First-principles data

Compound & Space group & System & Theory & Result \\
\hline
C & Fd-3m & Be on C's site next to O on C's site, charge +1, spin 1/2, about Cs symmetry, nucleus: C with 3 C at 1.50 to 1.53 Å and 1 Be at 1.63 Å, 2.71 Å from the atom with the most spin, mean of 2 alike & PBEsol on HSE06 geometries & isotropic ¹³C hyperfine coupling constant 10.2 MHz; dipolar part of the ¹³C hyperfine interaction, (A∥ − A_iso)/2 7.23 MHz; spin-up minus spin-down electron count in the atom's Voronoi cell 0.056 electrons \\
4H-SiC & - & (O_i–Mg_Si) defect complex, 4H polytype, charge -1, spin 1/2, on the quasi-cubic site of Si, about Cs symmetry, nucleus: C with 3 Si at 1.82 to 1.84 Å and 1 Mg at 2.07 Å, 3.17 Å from the atom with the most spin & HSE06 hybrid DFT & isotropic ¹³C hyperfine coupling constant 27.0 MHz; dipolar part of the ¹³C hyperfine interaction, (A∥ − A_iso)/2 5.78 MHz; spin-up minus spin-down electron count in the atom's Voronoi cell 0.057 electrons; Ns↑ − Ns↓ in the atom's PAW sphere 0.005 electrons; p contribution to the site's PAW-sphere spin magnetisation 0.031 electrons \\